At the r2SCAN+rVV10 level, CdGaPS (R3m, No. 160) shows a κL along a at 300 K (BTE, r2SCAN) of 20.85 W/m-K, a phonon thermal conductivity along b at 300 K from r²SCAN Boltzmann transport calculations of 20.85 W/m-K, a lattice thermal conductivity along the c axis at 300 K (BTE, r2SCAN) of 15.56 W/m-K, a κ-weighted median phonon MFP (r2SCAN, BTE, 300 K) of 106.6 nm, a mean κ_lat at 300 K with no phonon–isotope scattering (r2SCAN phonon BTE) of 20.14 W/m-K and a r2SCAN BTE 4ph share of heat-carrying phonon scattering at T = 300 K of 18.1 %.

At the DFT-r2SCAN level, Y9Ga5S21 (R3, No. 146) shows a κL along a at 300 K (BTE, r2SCAN) of 0.59 W/m-K, a phonon thermal conductivity along b at 300 K from r²SCAN Boltzmann transport calculations of 0.59 W/m-K, a lattice thermal conductivity along the c axis at 300 K (BTE, r2SCAN) of 0.59 W/m-K, a κ-weighted median phonon MFP (r2SCAN, BTE, 300 K) of 14.5 nm, a mean κ_lat at 300 K with no phonon–isotope scattering (r2SCAN phonon BTE) of 0.59 W/m-K and a r2SCAN BTE 4ph share of heat-carrying phonon scattering at T = 300 K of 17.8 %.

According to DFT-r2SCAN, MgBeSi2P4 (I-4, No. 82) has a κL along a at 300 K (BTE, r2SCAN) of 35.92 W/m-K, a phonon thermal conductivity along b at 300 K from r²SCAN Boltzmann transport calculations of 35.92 W/m-K, a lattice thermal conductivity along the c axis at 300 K (BTE, r2SCAN) of 37.24 W/m-K, a κ-weighted median phonon MFP (r2SCAN, BTE, 300 K) of 204.4 nm, a mean κ_lat at 300 K with no phonon–isotope scattering (r2SCAN phonon BTE) of 37.36 W/m-K and a r2SCAN BTE 4ph share of heat-carrying phonon scattering at T = 300 K of 6.0 %.

At the DFT-r2SCAN level, ZnGa2SnP4 (I-42m) shows a κL along a at 300 K (BTE, r2SCAN) of 51.65 W/m-K, a phonon thermal conductivity along b at 300 K from r²SCAN Boltzmann transport calculations of 51.65 W/m-K, a lattice thermal conductivity along the c axis at 300 K (BTE, r2SCAN) of 48.95 W/m-K, a κ-weighted median phonon MFP (r2SCAN, BTE, 300 K) of 554.7 nm, a mean κ_lat at 300 K with no phonon–isotope scattering (r2SCAN phonon BTE) of 57.94 W/m-K and a r2SCAN BTE 4ph share of heat-carrying phonon scattering at T = 300 K of 13.1 %.

At the DFT-r2SCAN level, MgAgAs-type HfNiSn shows a κL along a at 300 K (BTE, r2SCAN) of 19.05 W/m-K, a phonon thermal conductivity along b at 300 K from r²SCAN Boltzmann transport calculations of 19.05 W/m-K, a lattice thermal conductivity along the c axis at 300 K (BTE, r2SCAN) of 19.05 W/m-K, a κ-weighted median phonon MFP (r2SCAN, BTE, 300 K) of 75.4 nm, a mean κ_lat at 300 K with no phonon–isotope scattering (r2SCAN phonon BTE) of 19.96 W/m-K and a r2SCAN BTE 4ph share of heat-carrying phonon scattering at T = 300 K of 3.5 %. As measured, it has a thermal conductivity of 7 W/(m K) (half-Heusler, MgAgAs type, 298 K) and a thermal conductivity of 6.7 W/(m K) (half-Heusler, 298 K).

According to DFT-r2SCAN, CaGa2Te4 (Cccm) has a κL along a at 300 K (BTE, r2SCAN) of 1.88 W/m-K, a phonon thermal conductivity along b at 300 K from r²SCAN Boltzmann transport calculations of 0.84 W/m-K, a lattice thermal conductivity along the c axis at 300 K (BTE, r2SCAN) of 0.81 W/m-K, a κ-weighted median phonon MFP (r2SCAN, BTE, 300 K) of 16.2 nm, a mean κ_lat at 300 K with no phonon–isotope scattering (r2SCAN phonon BTE) of 1.19 W/m-K and a r2SCAN BTE 4ph share of heat-carrying phonon scattering at T = 300 K of 10.5 %.

According to DFT-r2SCAN, ordered MgTe0.5Se0.5 (R3m, No. 160) has a κL along a at 300 K (BTE, r2SCAN) of 14.11 W/m-K, a phonon thermal conductivity along b at 300 K from r²SCAN Boltzmann transport calculations of 14.11 W/m-K, a lattice thermal conductivity along the c axis at 300 K (BTE, r2SCAN) of 11.33 W/m-K, a κ-weighted median phonon MFP (r2SCAN, BTE, 300 K) of 99.8 nm, a mean κ_lat at 300 K with no phonon–isotope scattering (r2SCAN phonon BTE) of 14.00 W/m-K and a r2SCAN BTE 4ph share of heat-carrying phonon scattering at T = 300 K of 14.7 %.

At the r2SCAN+rVV10 level, Cu2AlBSe4 (I-4, No. 82) shows a κL along a at 300 K (BTE, r2SCAN) of 5.44 W/m-K, a phonon thermal conductivity along b at 300 K from r²SCAN Boltzmann transport calculations of 5.44 W/m-K, a lattice thermal conductivity along the c axis at 300 K (BTE, r2SCAN) of 5.80 W/m-K, a κ-weighted median phonon MFP (r2SCAN, BTE, 300 K) of 117.2 nm, a mean κ_lat at 300 K with no phonon–isotope scattering (r2SCAN phonon BTE) of 5.66 W/m-K and a r2SCAN BTE 4ph share of heat-carrying phonon scattering at T = 300 K of 8.9 %.

According to DFT-r2SCAN, Ba3Al3N5 (P-1, No. 2) has a κL along a at 300 K (BTE, r2SCAN) of 4.00 W/m-K, a phonon thermal conductivity along b at 300 K from r²SCAN Boltzmann transport calculations of 4.46 W/m-K, a lattice thermal conductivity along the c axis at 300 K (BTE, r2SCAN) of 4.78 W/m-K, a κ-weighted median phonon MFP (r2SCAN, BTE, 300 K) of 60.8 nm, a mean κ_lat at 300 K with no phonon–isotope scattering (r2SCAN phonon BTE) of 4.37 W/m-K and a r2SCAN BTE 4ph share of heat-carrying phonon scattering at T = 300 K of 4.9 %.

According to DFT-r2SCAN, Ta2Pt3Se8 (Pbam, No. 55) has a κL along a at 300 K (BTE, r2SCAN) of 2.05 W/m-K, a phonon thermal conductivity along b at 300 K from r²SCAN Boltzmann transport calculations of 1.52 W/m-K, a lattice thermal conductivity along the c axis at 300 K (BTE, r2SCAN) of 17.22 W/m-K, a κ-weighted median phonon MFP (r2SCAN, BTE, 300 K) of 54.2 nm, a mean κ_lat at 300 K with no phonon–isotope scattering (r2SCAN phonon BTE) of 7.06 W/m-K and a r2SCAN BTE 4ph share of heat-carrying phonon scattering at T = 300 K of 7.3 %.

At the DFT-r2SCAN level, Zn3TeSe2 (Cc, No. 9) shows a κL along a at 300 K (BTE, r2SCAN) of 11.31 W/m-K, a phonon thermal conductivity along b at 300 K from r²SCAN Boltzmann transport calculations of 10.04 W/m-K, a lattice thermal conductivity along the c axis at 300 K (BTE, r2SCAN) of 11.28 W/m-K, a κ-weighted median phonon MFP (r2SCAN, BTE, 300 K) of 134.2 nm, a mean κ_lat at 300 K with no phonon–isotope scattering (r2SCAN phonon BTE) of 11.21 W/m-K and a Γ_4ph/Γ_total of heat-carrying phonons (r2SCAN, 300 K) of 14.4 %.

According to DFT-r2SCAN, α-GaO(OH) (Pnma) has a κL along a at 300 K (BTE, r2SCAN) of 8.69 W/m-K, a phonon thermal conductivity along b at 300 K from r²SCAN Boltzmann transport calculations of 17.52 W/m-K, a lattice thermal conductivity along the c axis at 300 K (BTE, r2SCAN) of 9.66 W/m-K, a κ-weighted median phonon MFP (r2SCAN, BTE, 300 K) of 39.4 nm, a mean κ_lat at 300 K with no phonon–isotope scattering (r2SCAN phonon BTE) of 12.05 W/m-K and a r2SCAN BTE 4ph share of heat-carrying phonon scattering at T = 300 K of 4.0 %.

According to DFT-r2SCAN, TmSc(BO3)2 (R-3) has a κL along a at 300 K (BTE, r2SCAN) of 9.25 W/m-K, a phonon thermal conductivity along b at 300 K from r²SCAN Boltzmann transport calculations of 9.25 W/m-K, a lattice thermal conductivity along the c axis at 300 K (BTE, r2SCAN) of 7.85 W/m-K, a κ-weighted median phonon MFP (r2SCAN, BTE, 300 K) of 61.8 nm, a mean κ_lat at 300 K with no phonon–isotope scattering (r2SCAN phonon BTE) of 8.90 W/m-K and a r2SCAN BTE 4ph share of heat-carrying phonon scattering at T = 300 K of 4.1 %.

According to r2SCAN+rVV10, Al2GeS (I-42d, No. 122) has a κL along a at 300 K (BTE, r2SCAN) of 17.51 W/m-K, a phonon thermal conductivity along b at 300 K from r²SCAN Boltzmann transport calculations of 17.51 W/m-K, a lattice thermal conductivity along the c axis at 300 K (BTE, r2SCAN) of 17.98 W/m-K, a κ-weighted median phonon MFP (r2SCAN, BTE, 300 K) of 177.7 nm, a mean κ_lat at 300 K with no phonon–isotope scattering (r2SCAN phonon BTE) of 18.42 W/m-K and a r2SCAN BTE 4ph share of heat-carrying phonon scattering at T = 300 K of 7.0 %.

According to r2SCAN+rVV10, ordered Mg0.25Zn0.75Te (I-42m, No. 121) has a κL along a at 300 K (BTE, r2SCAN) of 13.15 W/m-K, a phonon thermal conductivity along b at 300 K from r²SCAN Boltzmann transport calculations of 13.15 W/m-K, a lattice thermal conductivity along the c axis at 300 K (BTE, r2SCAN) of 12.75 W/m-K, a κ-weighted median phonon MFP (r2SCAN, BTE, 300 K) of 403.4 nm, a mean κ_lat at 300 K with no phonon–isotope scattering (r2SCAN phonon BTE) of 13.41 W/m-K and a r2SCAN BTE 4ph share of heat-carrying phonon scattering at T = 300 K of 20.8 %.

At the DFT-r2SCAN level, LiNbO3-type ZnSnO3 (R3c) shows a κL along a at 300 K (BTE, r2SCAN) of 7.69 W/m-K, a phonon thermal conductivity along b at 300 K from r²SCAN Boltzmann transport calculations of 7.69 W/m-K, a lattice thermal conductivity along the c axis at 300 K (BTE, r2SCAN) of 8.82 W/m-K, a κ-weighted median phonon MFP (r2SCAN, BTE, 300 K) of 59.8 nm, a mean κ_lat at 300 K with no phonon–isotope scattering (r2SCAN phonon BTE) of 8.17 W/m-K and a r2SCAN BTE 4ph share of heat-carrying phonon scattering at T = 300 K of 12.4 %.

At the DFT-r2SCAN level, Cu2HgSiSeS3 (Cm, No. 8) shows a κL along a at 300 K (BTE, r2SCAN) of 1.60 W/m-K, a phonon thermal conductivity along b at 300 K from r²SCAN Boltzmann transport calculations of 1.56 W/m-K, a lattice thermal conductivity along the c axis at 300 K (BTE, r2SCAN) of 1.10 W/m-K, a κ-weighted median phonon MFP (r2SCAN, BTE, 300 K) of 49.2 nm, a mean κ_lat at 300 K with no phonon–isotope scattering (r2SCAN phonon BTE) of 1.34 W/m-K and a r2SCAN BTE 4ph share of heat-carrying phonon scattering at T = 300 K of 26.4 %.

According to r2SCAN+rVV10, AuGeAs (C2, No. 5) has a κL along a at 300 K (BTE, r2SCAN) of 14.92 W/m-K, a phonon thermal conductivity along b at 300 K from r²SCAN Boltzmann transport calculations of 24.48 W/m-K, a lattice thermal conductivity along the c axis at 300 K (BTE, r2SCAN) of 25.35 W/m-K, a κ-weighted median phonon MFP (r2SCAN, BTE, 300 K) of 187.0 nm, a mean κ_lat at 300 K with no phonon–isotope scattering (r2SCAN phonon BTE) of 20.74 W/m-K and a r2SCAN BTE 4ph share of heat-carrying phonon scattering at T = 300 K of 8.0 %.

According to DFT-r2SCAN, YAlO3 (Pnma) has a κL along a at 300 K (BTE, r2SCAN) of 9.97 W/m-K, a phonon thermal conductivity along b at 300 K from r²SCAN Boltzmann transport calculations of 12.37 W/m-K, a lattice thermal conductivity along the c axis at 300 K (BTE, r2SCAN) of 11.72 W/m-K, a κ-weighted median phonon MFP (r2SCAN, BTE, 300 K) of 85.5 nm, a mean κ_lat at 300 K with no phonon–isotope scattering (r2SCAN phonon BTE) of 11.37 W/m-K and a r2SCAN BTE 4ph share of heat-carrying phonon scattering at T = 300 K of 3.3 %. Experiment gives it a thermal conductivity of 11 W/(m K) (orthorhombic, single crystal, 300 K, undoped).

At the r2SCAN+rVV10 level, CdSbP (C2, No. 5) shows a κL along a at 300 K (BTE, r2SCAN) of 3.30 W/m-K, a phonon thermal conductivity along b at 300 K from r²SCAN Boltzmann transport calculations of 2.16 W/m-K, a lattice thermal conductivity along the c axis at 300 K (BTE, r2SCAN) of 2.46 W/m-K, a κ-weighted median phonon MFP (r2SCAN, BTE, 300 K) of 55.6 nm, a mean κ_lat at 300 K with no phonon–isotope scattering (r2SCAN phonon BTE) of 2.59 W/m-K and a r2SCAN BTE 4ph share of heat-carrying phonon scattering at T = 300 K of 10.0 %.

According to r2SCAN+rVV10, CdBe2Se3 (Fdd2, No. 43) has a κL along a at 300 K (BTE, r2SCAN) of 6.62 W/m-K, a phonon thermal conductivity along b at 300 K from r²SCAN Boltzmann transport calculations of 6.60 W/m-K, a lattice thermal conductivity along the c axis at 300 K (BTE, r2SCAN) of 6.85 W/m-K, a κ-weighted median phonon MFP (r2SCAN, BTE, 300 K) of 214.6 nm, a mean κ_lat at 300 K with no phonon–isotope scattering (r2SCAN phonon BTE) of 6.88 W/m-K and a r2SCAN BTE 4ph share of heat-carrying phonon scattering at T = 300 K of 9.6 %.

At the DFT-r2SCAN level, SrZrN2 (R-3m, No. 166) shows a κL along a at 300 K (BTE, r2SCAN) of 4.96 W/m-K, a phonon thermal conductivity along b at 300 K from r²SCAN Boltzmann transport calculations of 4.96 W/m-K, a lattice thermal conductivity along the c axis at 300 K (BTE, r2SCAN) of 3.72 W/m-K, a κ-weighted median phonon MFP (r2SCAN, BTE, 300 K) of 5.1 nm, a mean κ_lat at 300 K with no phonon–isotope scattering (r2SCAN phonon BTE) of 4.56 W/m-K and a r2SCAN BTE 4ph share of heat-carrying phonon scattering at T = 300 K of 24.0 %.

According to r2SCAN+D4, Ac2Ga2Te (R-3m, No. 166) (remark: without scattering by electrons; metallic, and in good metals electrons carry most of the heat; the lattice part leaves out scattering by electrons, so may be too high) has a κL along a at 300 K (BTE, r2SCAN) of 6.03 W/m-K, a phonon thermal conductivity along b at 300 K from r²SCAN Boltzmann transport calculations of 6.03 W/m-K, a lattice thermal conductivity along the c axis at 300 K (BTE, r2SCAN) of 5.87 W/m-K, a mean κ_lat at 300 K with no phonon–isotope scattering (r2SCAN phonon BTE) of 6.03 W/m-K and a r2SCAN-BTE phonon thermal conductivity at 300 K, maximised over all directions of 6.03 W/m-K.

According to DFT-r2SCAN, Y2GaS (Cmcm, No. 63) (remark: without scattering by electrons; metallic, and in good metals electrons carry most of the heat; the lattice part leaves out scattering by electrons, so may be too high) has a κL along a at 300 K (BTE, r2SCAN) of 12.10 W/m-K, a phonon thermal conductivity along b at 300 K from r²SCAN Boltzmann transport calculations of 6.12 W/m-K, a lattice thermal conductivity along the c axis at 300 K (BTE, r2SCAN) of 15.02 W/m-K, a mean κ_lat at 300 K with no phonon–isotope scattering (r2SCAN phonon BTE) of 11.27 W/m-K and a r2SCAN-BTE phonon thermal conductivity at 300 K, maximised over all directions of 15.02 W/m-K.